Simulation summary

When orthorhombic MgIrPtB (space group Amm2, #38) is calculated with DFT (r2SCAN), the average Bader charge of Mg is 1.61 e, the average Bader charge of Ir is -0.96 e, the average Bader charge of Pt is -0.95 e and the average Bader charge of B is 0.30 e. When orthorhombic AgSb$_{5}$O$_{13}$ (space group Cmcm, #63) is calculated with DFT (r2SCAN), the average Bader charge of Ag is 0.79 e, the average Bader charge of Sb is 3.11 e and the average Bader charge of O is -1.26 e. We ran DFT (r2SCAN) on triclinic RbHSeO$_{4}$ (space group P1, #1) and found that its average Bader charge of Rb is 0.91 e, its average Bader charge of H is 0.66 e, its average Bader charge of Se is 2.93 e and its average Bader charge of O is -1.13 e. When tetragonal MgAg$_{8}$ (space group I4/mmm, #139) is calculated with DFT (r2SCAN), the average Bader charge of Mg is 1.57 e and the average Bader charge of Ag is -0.20 e. We ran DFT (r2SCAN) on BiGeSbO6 (space group P312) and found that its average Bader charge of Bi is 2.12 e, its average Bader charge of Ge is 2.53 e, its average Bader charge of Sb is 3.06 e and its average Bader charge of O is -1.28 e. We ran r2SCAN+rVV10 on Rb4SnGeSe6 (space group P1) and found that its average Bader charge of Rb is 0.82 e, its average Bader charge of Sn is 1.25 e, its average Bader charge of Ge is 1.03 e and its average Bader charge of Se is -0.92 e. When tetragonal La$_{2}$Pt$_{4}$CuSb$_{3}$ (space group P$\bar{4}$m2, #115) is calculated with DFT (r2SCAN), the average Bader charge of La is 1.66 e, the average Bader charge of Pt is -1.10 e, the average Bader charge of Cu is 0.13 e and the average Bader charge of Sb is 0.31 e. When monoclinic Mg$_{5}$Al$_{2}$ (space group C2/m, #12) is calculated with DFT (r2SCAN), the average Bader charge of Mg is 1.23 e and the average Bader charge of Al is -3.08 e.